Q: What does DFT-r2SCAN give for trigonal K3ScSb2O6 (space group P-3m1, trigonal)?
A: The splitting of the top two valence bands is 0.52 eV.

Task: estimate the DFT-r2SCAN result for rhombohedral YHfZr2N4 (space group R3m, rhombohedral).
Answer: unscreened plasma energy of the conduction electrons 6.70 eV, minimum Drude plasma frequency over polarization directions 6.08 eV, lowest bulk plasmon energy 2.88 eV, extent of the optically clear region above the plasmon energy 0.38 eV, localized surface plasmon resonance quality factor −ε1/ε2 at 633 nm 5.7 and solar-weighted absorptance of an optically thick sample 18 %

Task: estimate the r²SCAN+rVV10 result for CsLa2CuSe3S (space group Cmcm).
Answer: absolute value of the nuclear quadrupole coupling constant of lanthanum 8.61 MHz, highest ν_NQR(La) 1.70 MHz, main component Vzz of the EFG tensor at Cu -2.47 ×10²¹ V/m², EFG asymmetry parameter η at the Cu site 0.50, absolute value of the nuclear quadrupole coupling constant of copper 13.1 MHz and highest ν_NQR(Cu) 6.85 MHz

Task: estimate the DFT-r2SCAN result for the 193Ir Mössbauer spectrum of tetragonal Sc2IrPd (space group P4/mmm, tetragonal).
Answer: Ir isomer shift relative to Ir metal 1.35 mm/s